First-principles data

formula; space group; functional; result
Ba2PbBr3I3; P3; EV93; directional harmonic mean hole mass ⟨1/m_h*⟩⁻¹ 1.773 m_0
Cu2Co2PtAl5; C2/m; DFT-PBEsol; formation energy from the elements -0.53 eV/atom